DFT results

| Formula | Space group | System | Functional | Remark | Result |
|---|---|---|---|---|---|
| Sr3Ga2As4 | C2/m, #12 | +1% uniaxial strain along [010] | GGA-PBEsol | - | DOS near E_F (about ±0.2 eV) 0.111 states/eV per atom; energy relative to the unstrained structure 0.497 meV/atom; applied uniaxial stress (σ > 0 for tension) 0.695 GPa |
| Ti3CrC4 | Cmmm, #65 | - | GGA-PBEsol | - | DOS near E_F (about ±0.2 eV) 0.434 states/eV per atom; degree of spin polarisation around E_F 7.55 %; largest local magnetic moment (spin contribution) 0.689 Bohr magnetons |
| TiTaCo3Ir | R3m, #160 | - | r2SCAN+rVV10 | - | DOS near E_F (about ±0.2 eV) 0.905 states/eV per atom; degree of spin polarisation around E_F -24.13 %; largest local magnetic moment (spin contribution) 1.590 Bohr magnetons |
| In3Al2N2As3 | R3m | +1.2% biaxial strain in the (0001) plane | GGA-PBEsol | - | DOS near E_F (about ±0.2 eV) 0.079 states/eV per atom; energy relative to the unstrained structure 2.662 meV/atom; average in-plane stress (tensile positive) 1.747 GPa |
| MnSTe | P-6m2, #187 | - | LDA | not the ground state | DOS near E_F (about ±0.2 eV) 0.896 states/eV per atom; degree of spin polarisation around E_F -31.79 %; largest local magnetic moment (spin contribution) 2.978 Bohr magnetons |
| NbV2P | Cmcm | -2% biaxial strain in the (001) plane | r²SCAN | - | DOS near E_F (about ±0.2 eV) 0.515 states/eV per atom; average in-plane stress (tensile positive) -8.325 GPa |
| NaCl-type neptunium monophosphide | - | - | GGA-PBEsol | - | DOS near E_F (about ±0.2 eV) 3.304 states/eV per atom; average v_F 0.914 10⁵ m/s; degree of spin polarisation around E_F 87.43 %; Hill shear modulus 35.25 GPa; VRH-averaged elastic modulus E 94.99 GPa; elastic stiffness coefficient c11 279.3 GPa |
| B2 RhGa | - | - | GGA-PBEsol | - | DOS near E_F (about ±0.2 eV) 0.428 states/eV per atom; average v_F 4.662 10⁵ m/s; Hill shear modulus 62.38 GPa; VRH-averaged elastic modulus E 170.4 GPa; elastic stiffness coefficient c11 272.4 GPa; elastic stiffness coefficient c12 181.5 GPa |